Simulation summary

compound & functional & d_TS(N-C), breaking bond [Å] & rigid-slab imaginary frequency at the first-order saddle point, given as a positive number [cm⁻¹] & total net Bader charge of the adsorbed species in the TS geometry [e] & ΔE_ZPE‡ for the forward reaction [eV] \\
\hline
*CH3CH(CH3)NCHCNC(CH2)CH3 → *CH3CH(CH3)NCHC + *CH3C(CH2)N on the Si-terminated (111) facet of NiSi2 & rev-vdW-DF2 & 1.99 & 397 & -2.41 & -0.07 \\